Computed values

- polar Pca2₁ phase of HfO<sub>2</sub> with 6.25 cat.% Gd and compensating vacancies on 1.56% of O sites, stress-free, one quasi-random Hf30Gd2O63 cell, uniform polarization reversal with oxygen crossing the cation planes, through Pbcm: DFT-PBEsol (remark: the same calculation in r2SCAN+rVV10 missed its lab check; real films switch at far lower fields) intrinsic coercive field from the path's steepest slope (forward) 18.6 MV/cm, intrinsic coercive field from the path's steepest slope (backward) 18.4 MV/cm